Computed values

Pb2Cu2ZnO2S2 (I4/mmm) by r²SCAN -> computed minimum direct energy gap 1.050 eV
PbMn2F6 (P-31m), spin-polarized, FM by PBEsol0 -> net spin moment 1.1 μB/atom
Co4Ni5 (I4/mmm) by EAM (force field) -> volume 11 Å³ per atom
Zr3PdSi3 (C2/m) by PET-OMat-S (machine-learned potential) -> lowest optical phonon frequency at Γ (imaginary shown as negative) 84.95 cm^-1
MgC2 (P42/mnm), +1.5% biaxial strain in the (110) plane, other dimensions held by evGW@r2SCAN -> computed minimum direct energy gap 5.727 eV
Cd2TaN3 (C2/m) by r²SCAN -> average Cd-site bond length (6 nearest neighbors) 2.447 Å
Sr4PBr5 (C2/m) by PBEsol (remark: without LO-TO splitting) -> ω_max(Γ) 238 cm^-1
YAuO2 (P63/mmc), [11-20] axis strained uniaxially by -3% by HSE06@PBE -> computed minimum direct energy gap 3.358 eV
Nb2Cu3Al (P63/mmc) by LDA -> DOS within ~0.4 eV of EF 1.160 states/eV per atom, maximum local spin moment 0.000 Bohr magnetons
ScAl6BP8 (P3m1) by SevenNet-l3i5 (machine-learned potential) (remark: without LO-TO splitting) -> ω_max(Γ) 710 cm^-1
LuGa2Al4P7 (Imm2) by MN15 -> computed VBM–CBM gap 3.1 eV
monoclinic AlNbO4 (C2/m), +0.8% uniaxial strain along [010] by r²SCAN -> volume 12 Å³ per atom
MgCdZn4Se6 (P3m1), -2.25% uniaxial strain along [1-100], other dimensions held by PET-OMat-S+D3(BJ) (machine-learned potential) -> strain energy 3.551 meV per atom, uniaxial stress σ (positive in tension) -2.112 GPa
AgRh2CoAl4 (R-3m) by r²SCAN -> ΔEf -0.7 eV/atom
C7H3F2N (P21/m), at a pressure of 6 GPa by r2SCAN+D3(BJ) -> me* 3.56 m_e
AgZr3C2 (P63/mmc) by PET-OMat-S (machine-learned potential) -> volume 16 Å³ per atom
Pb4Cu4TeSSe4 (P-1) by MS2 (remark: doubtful: it includes the strain energy of another functional's geometry) -> ΔEf -0.2 eV/atom
Y3P2Bi (P-3m1) by PET-OMat-S (machine-learned potential) -> G_VRH 31.61 GPa, polycrystalline Young's modulus (Hill) 82.53 GPa, single-crystal elastic constant C11 109.0 GPa, single-crystal elastic constant C12 40.20 GPa, single-crystal elastic constant C13 60.61 GPa, single-crystal elastic constant C33 95.68 GPa
Ta2WN3 (P3), -1.5% biaxial strain in the (0001) plane by vdW-DF-cx -> DOS within ~0.4 eV of EF 0.413 states/eV per atom
MnCo3Pd (Imm2), -1.2% (010) biaxial strain by HSE06 -> DOS within ~0.2 eV of EF 0.335 states/eV per atom, spin polarization near the Fermi level -37.50 %, maximum local spin moment 3.730 Bohr magnetons
SiMnSe4 (C2/m), same cell size and shape as TiMnSe4 by PBEsol -> net spin moment 0.5 μB/atom
LaLiCdAs2 (P3m1), +1.5% (0001) biaxial strain, out-of-plane dimension fixed by r²SCAN -> computed minimum direct energy gap 1.268 eV
Rb4In4As3P (P1), same cell size and shape as K4In4As3P by HSE06 -> me* 0.35 m_e
Ba2In5Al3 (P-4m2), +1.5% (001) biaxial strain, out-of-plane dimension fixed by r²SCAN -> strain energy 3.367 meV per atom, average in-plane stress (σxx + σyy)/2 (tensile > 0) 1.397 GPa
Al2Co3 (R-3m) by r²SCAN -> ΔEf -0.3 eV/atom
InAt (Fm-3m) by DD-r2SCANH -> computed minimum direct energy gap 1.411 eV
InScN2 (P3m1) by SevenNet-0 (machine-learned potential) -> ΔEf -0.8 eV/atom
AgGaSe2 (Pmn21) by r²SCAN -> DOS within ~0.4 eV of EF 0.059 states/eV per atom
Gd2BiO2 (I4/mmm), +3% shear strain between [001] and [100] by r²SCAN -> computed VBM–CBM gap 0.0 eV
NiPt2Cu3 (Pmmm) by PBEsol+SOC -> DOS within ~0.2 eV of EF 0.875 states/eV per atom, maximum local spin moment 0.549 Bohr magnetons, magnitude of the largest atomic orbital magnetic moment 0.058 Bohr magnetons
K5CuSb2 (R-3m) by HSE06 -> ΔEf -0.4 eV/atom
K2Te5 (C2/m) by LDA (remark: without LO-TO splitting) -> ω_max(Γ) 137 cm^-1